An H atom (neighbours Zn at 1.76 Å (which has 4 O); nearest O at 2.31 and 2.54 Å) with the most spin in its sphere at interstitial H (charge 0; as H on metal; nearest metals Zn at 1.8 Å, Zn at 2.4 Å, Zn at 2.4 Å, Zn at 2.7 Å and Zn at 3.1 Å) in amorphous InGaZnO_x (In/Ga/Zn molar ratio 1/1/2) was studied in r2SCAN meta-GGA (remark: a learned potential made the glass; this form is never the stable one in HSE06), where its isotropic ¹H hyperfine coupling equals 955 MHz, its principal ¹H hyperfine value (smallest in size) equals 953 MHz, its principal ¹H hyperfine value (middle in size) equals 955 MHz and its principal ¹H hyperfine value (largest in size) equals 956 MHz.